r2SCAN+rVV10 predicts that a free-standing Hf0.5Zr0.5O2 slab (parent phase: polar orthorhombic Pca21, orientation: (111), cation layers: 5) (polar axis along c, alternating Hf and Zr planes, 1 H2O adsorbed per 45 Å² surface cell on each side) (remark: not checked against measurements) has an average M–O_2c bond length on the negative polar face of 1.99 Å, a mean Bader charge qB of oxygen with 2 cation neighbours at the negatively polarised face of -1.26 e, an average M–O_3c bond length on the negative polar face of 2.13 Å, a mean Bader charge qB of oxygen with 3 cation neighbours at the negatively polarised face of -1.33 e, an average M–O_4c bond length on the negative polar face of 2.19 Å and a mean Bader charge qB of oxygen with 4 cation neighbours at the negatively polarised face of -1.33 e.

r2SCAN+rVV10 gives a vacuum-separated HfO2 (010) slab containing 2 cation planes and constructed from the antipolar orthorhombic structure (space group Pbca) (Miller indices referred to a 10.0 × 5.2 × 5.0 Å cell, clean surface) (remark: not checked against measurements; the film left that phase as it relaxed, and what it became depends on the search) an average bond length of 2-fold coordinated surface O of 1.95 Å, a mean QTAIM charge of surface O with 2 nearest-neighbour cations of -1.20 e, an average bond length of 4-fold coordinated surface O of 2.17 Å and a mean QTAIM charge of surface O with 4 nearest-neighbour cations of -1.35 e.

r2SCAN+rVV10 gives a free-standing (101) film of 6 cation layers cut from rutile (P42/mnm) TiO2 (in-plane lattice relaxed, with areas as cut, bare) (remark: not checked against measurements) an average bond length of 2-fold coordinated surface O of 1.84 Å, a mean QTAIM charge of surface O with 2 nearest-neighbour cations of -1.10 e, an average bond length of 3-fold coordinated surface O of 2.01 Å and a mean QTAIM charge of surface O with 3 nearest-neighbour cations of -1.21 e.

r2SCAN+rVV10 gives a free-standing ZrO2 slab (parent phase: polar orthorhombic Pca21, orientation: (100), cation layers: 7) (polar axis: c, adsorbates: none) (remark: not checked against measurements) an average bond length of 2-fold coordinated surface O of 2.02 Å, a mean QTAIM charge of surface O with 2 nearest-neighbour cations of -1.27 e, an average bond length of 3-fold coordinated surface O of 2.10 Å, a mean QTAIM charge of surface O with 3 nearest-neighbour cations of -1.32 e, an average bond length of 4-fold coordinated surface O of 2.24 Å and a mean QTAIM charge of surface O with 4 nearest-neighbour cations of -1.35 e.